With MACE-MPA-0+D3(BJ) (machine-learned potential), we obtain for Pb2SbAsO4I2 (Amm2) (remark: doubtful: the cell and its end members may not have kept one structure) a mixing energy relative to PbSbO₂I and PbAsO₂I in the Cmcm structure of 8.815 meV atom⁻¹.